Calculated properties

HfTaMoC3 [C2/m] by LDA (remark: doubtful: it includes the strain energy of another functional's geometry) => energy relative to the Imm2 ordering -5.560 meV atom⁻¹